First-principles data

| compound | symmetry | functional | remark | energy of mixing ΔE$_{mix}$ (reference states: Cu$_2$ZnGa$_2$S$_5$ and Cu$_2$ZnGa$_2$Se$_5$, both in space group Cm) [meV per atom] |
|---|---|---|---|---|
| monoclinic Ga$_2$ZnCu$_2$Se$_3$S$_2$ | Cm, No. 8 | HSE | doubtful: it includes the strain energy of another functional's geometry | -0.224 |